| Compound | System | Functional | Migration barrier for Mg by vacancies in all three directions [eV] |
|---|---|---|---|
| normal spinel MgGa2O4 | ion: Mg, by: vacancy, directions: 3 | r2SCAN (on a learned potential's structures, which DFT didn't relax again where its forces were small, with any size correction from that potential's own relaxations) | 0.48 |